First-principles data

Calculations on an O atom (neighbours Zn at 1.98 Å (which has 4 O), Ga at 2.13 Å (4 O), In at 2.17 Å (5 O), In at 2.25 Å (5 O); 2.69 Å from the defect) at an O vacancy (charge +1; the missing O was bonded to 2 Ga and 1 Zn; nearest metals Ga at 1.8 Å, Zn at 2.1 Å, Ga at 2.5 Å, In at 3.4 Å and In at 3.7 Å) in amorphous InGaZnO4 with a low mass density of 5.24 g cm⁻³ with LAK on r²SCAN geometries (remark: not checked against measurements; a learned potential made the glass; this form is never the stable one in HSE06) yield a ¹⁷O isotropic hfcc of -73.7 MHz, a ¹⁷O hyperfine tensor eigenvalue closest to zero of -62.6 MHz, a principal ¹⁷O hyperfine coupling constant of intermediate magnitude of -62.9 MHz and a largest-magnitude principal component of the oxygen-17 hyperfine interaction of -95.4 MHz.